| compound | space group | theory | result |
|---|---|---|---|
| rhombohedral BaCo3C4O12 | R3 | r²SCAN+U | electron mass (in the ab plane) 43 m_e |
| Ca5SnTe6 | C2/m | r²SCAN+rVV10 | energy above hull 19 meV/atom; cohesive energy 4.10 eV/atom; density 4.67 g/cm³; formation energy with spin-orbit coupling -1.623 eV/atom |
| monoclinic Pb2K5S5 | C2/m | r²SCAN+rVV10 | formation energy -1.04 eV/atom |
| trigonal CuCeLiP2 | P3m1 | r²SCAN | electron density of states mass 14 m_e; effective density of conduction states at 300 K 1.3e+21 per cm³; distance to the next conduction band 0.08 eV; hole mass 1.5 m_e; hole density of states mass 3.2 m_e; effective density of valence states at 300 K 1.4e+20 per cm³ |
| Ba4IrAg3 | Pm | r²SCAN | nearest neighbours (Ag–Ag) 2.84 Å; nearest neighbours (Ir–Ag) 2.94 Å; nearest neighbours (Ba–Ir) 3.25 Å; nearest neighbours (Ba–Ag) 3.27 Å |
| Sr2GaAsSe5 | Cmc21 | r²SCAN+rVV10 | electrons per atom (filled shells, Ga 4s) 1.0; band centre from the valence band top (filled shells, Ga 4s) -7.23 eV; electrons per atom (filled shells, Ga 4p) 1.8; electrons per atom (filled shells, As 4s) 1.9; band centre from the valence band top (filled shells, As 4s) -9.98 eV; electrons per atom (filled shells, As 4p) 2.6 |
| tetragonal InCu2Sr5 | I4/mcm | r²SCAN | volume 34.9 Å³/atom |
| rhombohedral Fe3Ti2Ge2 | R3m | r²SCAN | sunlight absorbed by an opaque piece 47 %; daylight through a 10 nm film 19 %; width of hyperbolic range 0.00 eV; mean interband ε2 from 800 to 2500 nm 33 |